First-principles data

At the BEEF-vdW on rescaled rev-vdW-DF2 geometries level, Ti in place of one Al atom 4.1 Å below the Al/Co-terminated CoAl(110) surface (remark: the same calculation in rev-vdW-DF2 missed its lab check on pure metals) shows a Ti-for-Al substitution energy vs. solid titanium and aluminum of 0.04 eV. According to BEEF-vdW on rescaled rev-vdW-DF2 geometries, Al(111) with one top-layer Al atom replaced by F (structural relaxation displaces fluorine from the site) (remark: the same calculation in rev-vdW-DF2 missed its lab check on pure metals) has an incorporation energy of F in place of Al (F supplied by gaseous HF minus ½ H₂, displaced atom going to crystalline Al) of -1.30 eV and a segregation energy ΔE_seg referenced to a like site 4.7 Å beneath the surface (negative values favour this site) of -1.66 eV. At the r2SCAN+rVV10 on rescaled rev-vdW-DF2 geometries level, N in place of one Al atom 4.3 Å below the Al/Rh-terminated RhAl(110) surface (N relaxes off the site) (remark: the same calculation in rev-vdW-DF2 missed its lab check on pure metals) shows a N-on-Al defect formation energy E_f (chemical potentials: gas-phase NH₃ − 3/2 H₂ for N, elemental solid for Al) of 6.17 eV. According to r2SCAN+rVV10 on rescaled rev-vdW-DF2 geometries, Ag_Ti in Al₃Ti(110) (Al-terminated, site depth 4.0 Å) (remark: the same calculation in rev-vdW-DF2 missed its lab check on pure metals) has an Ag-for-Ti substitution energy vs. solid silver and titanium of 1.73 eV. According to rev-vdW-DF2, Sb_Si in TaSi₂(10-12) (Si termination, depth 1.9 Å) (remark: this method missed its lab check on pure metals) has a Sb-on-Si defect formation energy E_f (chemical potentials: gas-phase SbH₃ − 3/2 H₂ for Sb, elemental solid for Si) of 0.08 eV and a segregation energy ΔE_seg referenced to a like site 4.2 Å beneath the surface (negative values favour this site) of -0.12 eV. According to rev-vdW-DF2, Br_Si in NiSi₂(111) (Si termination, depth 1.4 Å) (structural relaxation displaces bromine from the site) (remark: this method missed its lab check on pure metals; metastable, as the impurity lies over 1 eV lower away from the site) has an incorporation energy of Br in place of Si (Br supplied by gaseous HBr minus ½ H₂, displaced atom going to crystalline Si) of 2.91 eV and a segregation energy ΔE_seg referenced to a like site 4.6 Å beneath the surface (negative values favour this site) of -0.19 eV. According to r2SCAN+rVV10 on rescaled rev-vdW-DF2 geometries, N_Nb in NbSi₂(10-12) (Si-terminated, site depth 3.3 Å) (structural relaxation displaces nitrogen from the site) (remark: the same calculation in rev-vdW-DF2 missed its lab check on pure metals) has a N-on-Nb defect formation energy E_f (chemical potentials: gas-phase NH₃ − 3/2 H₂ for N, elemental solid for Nb) of 4.70 eV and a segregation energy ΔE_seg referenced to a like site 4.1 Å beneath the surface (negative values favour this site) of -0.69 eV. At the r2SCAN+rVV10 on rescaled rev-vdW-DF2 geometries level, the IrAl(110) slab with one Nb atom substituted at the Al site 2.2 Å below its Al/Ir-terminated surface (remark: the same calculation in rev-vdW-DF2 missed its lab check on pure metals) shows a Nb-for-Al substitution energy vs. solid niobium and aluminum of 1.05 eV and a segregation energy ΔE_seg referenced to a like site 4.4 Å beneath the surface (negative values favour this site) of -0.74 eV. At the BEEF-vdW on rescaled rev-vdW-DF2 geometries level, one molybdenum atom incorporated at the ruthenium lattice site 0.2 Å below the ruthenium/silicon-terminated (110) surface of RuSi with the CsCl-type structure (remark: the same calculation in rev-vdW-DF2 missed its lab check on pure metals) shows a Mo-for-Ru substitution energy vs. solid molybdenum and ruthenium of 1.00 eV and a segregation energy ΔE_seg referenced to a like site 4.2 Å beneath the surface (negative values favour this site) of -0.09 eV. According to RPBE on rescaled rev-vdW-DF2 geometries, Al-substituted C54-TiSi₂(111) (Si-terminated, one Si → Al, site depth 4.4 Å) (axis convention a < b < c) (remark: the same calculation in rev-vdW-DF2 missed its lab check on pure metals; the clean surface is partly reconstructed) has an Al-for-Si substitution energy vs. solid aluminum and silicon of 0.28 eV. According to RPBE on rescaled rev-vdW-DF2 geometries, Sb in place of one Ni atom 0.2 Å below the Al/Ni-terminated NiAl(110) surface (Sb relaxes off the site) (remark: the same calculation in rev-vdW-DF2 missed its lab check on pure metals) has a substitution energy of Sb for Ni (Sb referenced to gas-phase SbH₃ minus 3/2 H₂, Ni to ferromagnetic bulk Ni) of -0.92 eV and a segregation energy ΔE_seg referenced to a like site 4.2 Å beneath the surface (negative values favour this site) of -3.86 eV. At the rev-vdW-DF2 level, Cu(100) with one top-layer Cu atom replaced by Hf (remark: this method missed its lab check on pure metals) shows a Hf-for-Cu substitution energy vs. solid hafnium and copper of 0.42 eV and a segregation energy ΔE_seg referenced to a like site 5.4 Å beneath the surface (negative values favour this site) of 0.29 eV.